an intermediate of the gas-phase oxidative addition Ir(hfac)(CO) + CH4 → IrH(hfac)(CH3)(CO), singlet, with both the old and the new bonds; hfac: hexafluoroacetylacetonate; r²SCAN-D4//ωB97X-D3(BJ) (remark: not checked against measurements); relative enthalpy at 298 K (vs. separated reactants): -95.9 kJ/mol
Rh(acac)(CO)2 adsorbed on Rh(211) precovered with 5.6 CH3 per nm², 1.78 nm² cell, acac: acetylacetonate; rev-vdW-DF2 (remark: this method missed its lab check on clean surfaces); adsorption energy E_ads (negative = bound): -2.34 eV
the reaction SiH2Cl2* → SiHCl2* + H* on Si-terminated NbSi2(10-12) precovered with 7.8 CH3O per nm², 1.53 nm² cell; harmonic transition-state theory on rev-vdW-DF2 (remark: this method missed its lab check on clean surfaces' barriers; the surface itself rearranges; the saddle has no imaginary mode on a rigid slab; the layer rearranges into a higher form than its reference, and a lower one may exist); log10 kb (s⁻¹ per site, unit coverages) at 300 °C: 6.9
amorphous oxide of In and Zn in the atomic ratio 1:2, O atom (bonded to 2 In and 1 Zn; to 2 In and 2 Zn without the defect; 3.92 Å from the defect) at an O vacancy holding one H (charge +1; as H on metal; the missing O was bonded to 2 In and 1 Zn; nearest metals Zn at 1.8 Å, In at 2.0 Å, In at 2.3 Å, In at 3.2 Å and Zn at 3.5 Å); LAK on r²SCAN geometries (remark: such values missed their lab check; a learned potential made the glass; the sign means little, as η is near 1); ¹⁷O quadrupole coupling C_Q (eQV_zz/h): 3.76 MHz